1. baddeleyite-type HfO2, strontium-indium pair (Sr_Hf–In_Hf): HSE (remark: the host may rearrange around In_Hf–Sr_Hf(0)) metastable donor level (+/0) above Ev 0.01 eV, metastable donor level (+/0) below Ec 5.68 eV